DFT results

We ran r2SCAN meta-GGA on orthorhombic ZnSi2PN5 (space group Cmc21) and found that its rigidity modulus is 107 GPa and its Young's modulus of elasticity is 260 GPa.
We ran vdW-DF-cx on monoclinic GeSeS (space group P21/c) and found that its magnetic moment per atom is 0.00 Bohr magnetons per atom.